PET-OMat-S (machine-learned potential) gives Cu4GeTe5 [R-3m] an elastic tensor component C44 of 36.17 GPa, a Hill-averaged Poisson ratio of 0.340, a polycrystalline longitudinal elastic wave velocity vl of 3.639 km s⁻¹, a S-wave velocity of the polycrystalline material of 1.790 km s⁻¹ and a Debye temperature from elastic constants of 214.8 K.
BEEF-vdW predicts that Ta2Nb2MoP5 [P-6m2] has a DOS within ~0.4 eV of EF of 0.315 states/eV per atom.